Calculated properties

| compound | space group | case | method | remark | result |
|---|---|---|---|---|---|
| RhPt2 | - | (001) film, about 12 Å thick, with Ir for the outermost Pt | PBEsol | - | work function 5.53 eV |
| Co₃FeNi₁₂ | Amm2 | - | HISS | - | computed band gap 0.00 eV |
| CuIn₄Mg | I4/mcm | Au_Cu, substituted fraction x = 1/4 | r²SCAN+SOC | doubtful: it includes the strain energy of another functional's geometry | substitution energy -0.91 eV |
| AsGa₃PSb | P-4m2 | Bi_As, substituted fraction x = 1/4 | vdW-DF3-opt1 | doubtful: it includes the strain energy of another functional's geometry | substitution energy 0.99 eV |
| ordered In₀.₂Ga₀.₆Al₀.₂P | Imm2 | - | HSE06 | - | electron effective mass m* 0.34 mₑ |
| (11-20) BeNaP surface | P-6m2 | film thickness 9.1 Å | SCAN | doubtful: it includes the strain energy of another functional's geometry | surface formation energy 1.00 J m-2 |
| AuSe6Br2 | P-1 | - | r²SCAN | doubtful: the average over energy may be far from the value at the Fermi level itself, and can even change the other way | electronic density of states near the Fermi level (within about 0.4 eV) 0.290 states/eV per atom |
| CGe₃Si | Cm | B_C (next to 3 Ge and 1 Si), substituted fraction x = 1/6 | LDA | - | electronic density of states near the Fermi level (within about 0.4 eV) 0.094 states/eV per atom |